GaP (gallium(III) phosphide) (P6̄m2) by DFT (PBE) => density of states within about 0.2 eV of the Fermi level 0.408 states/eV per atom, energy relative to the R-3m structure 421.7 meV/atom
HfTa₂O₆ (P3̄m1), on the lattice of HfZr2O6 by DFT (PBEsol) => density of states within about 0.2 eV of the Fermi level 0.417 states/eV per atom
PdCo₂GeSi₂ (P4mm), at 4 GPa by rVV10 (remark: doubtful) => density of states within about 0.4 eV of the Fermi level 0.622 states/eV per atom, spin polarisation near the Fermi level -20.43 %
CsCl-type NdCd by LAK => magnetic moment 2.0 μB per atom
ScZnAlO₄ (R3m), -1% biaxial strain in the (0001) plane by hybrid DFT (HSE06) => computed smallest direct gap 5.101 eV
NiVSbO₆ (Cc) by r2SCAN+rVV10 (remark: not the ground state; doubtful: it includes the strain energy of another functional's geometry) => formation energy -1.7 eV per atom
lonsdaleite (carbon), +2% biaxial strain in the (0001) plane, other dimensions held by LCBOP (force field) => energy relative to the unstrained cell 16.94 meV/atom, mean in-plane stress, positive in tension 22.96 GPa
monoclinic Cr₃Se₄, +1.6% uniaxial strain along [010] by DFT (PBE) => longest distance from Se to its first shell of neighbours 2.667 Å, mean transverse strain -0.452 %
NbMo₂ (Fmmm) by vdW-DF-cx => volume 16 Å³ per atom
Cs₂LiSbBr₆ (Amm2) by DFT-LDA => hole mass (harmonic mean over directions) 1.503 m_e
In4SbAs3 (Cmmm) by DFT (PBE) => volume 25 Å³ per atom
TiTaGe₂Si₂ (F222), -0.8% biaxial strain in the (001) plane by DFT-LDA => volume 14 Å³ per atom